Computed values

[HSE06@PBE] hexagonal ZnS, under biaxial strain of -1.5% in the (0001) plane, other dimensions fixed: computed VBM–CBM gap = 3.32 eV; vs observed: unstrained ZnS (2H, P63mc): band gap 3.91 eV (2 K, gap at Gamma)
[HSE06@PBE] Ca2Pb in Fm-3m, no. 225: computed VBM–CBM gap = 1.11 eV; vs observed: Ca2Pb (phase not stated): band gap 0.46 eV (298 K, from conductivity slope or optical absorption edge, not stated which)
[PBE] ordered W0.75Mo0.25O3 in P4/mmm, no. 123 (remark: doubtful: the gap is so narrow that the bands may be crossed or inverted): computed VBM–CBM gap = 0.13 eV
[PBE0] Pb2YTaS6 in C2/m, no. 12, with the lattice vectors of Pb2BiTaS6: computed VBM–CBM gap = 2.18 eV